DFT results

Cu3Re4O12 (space group Im-3) by r²SCAN+U → formation energy from the elements -1.4 eV atom⁻¹
Al2BGaN4 (space group P42/mmc) by r2SCAN → formation energy from the elements -1.1 eV atom⁻¹